According to HSE06, a (100) slab of Ti2Pt2In (space group P4/mbm, tetragonal) (11.0 Å film) has an electron work function of 3.93 eV.
According to PBEsol, platinum on the nickel site (site 1 of 3) in Y4RhNi3 (space group Pmm2, orthorhombic) (1 in 12) has a substitutional energy of -1.61 eV.